Simulation summary

1. rhombohedral MgHg₅ZnTe₇ (R3m): HSEsol computed min. direct gap 0.300 eV
2. WSi (P4/nmm), +1% uniaxial strain along [100]: PET-OMAD-S (machine-learned potential) minimum optical phonon frequency ω_min at the Γ point (imaginary modes negative) 161.4 cm^-1